When Al on Zr's site next to Cl on O's site in monoclinic ZrO2 (P21/c) (charge -1, spin 1/2, on the O site with 3 Zr at a mean 2.09 Å, about C1 symmetry, nucleus: Cl with 1 Al at 2.33 Å and 2 Zr at 2.52 to 2.53 Å, part of the defect, 2.52 Å from the atom with the most spin) is calculated with r2SCAN on HSE06 geometries (remark: the isotropic part lacks core polarization; in a test radical the isotropic part was over 25% off the all-electron value), the ³⁵Cl isotropic HFCC is 0.07 MHz and the A_aniso(³⁵Cl) (A∥ = A_iso + 2A_aniso) is 0.54 MHz.